DFT results

Within r2SCAN+rVV10, VPb2I6 (C2/m) is found to have a mean distance from the Pb site to its 6 nearest neighbours of 3.212 Å.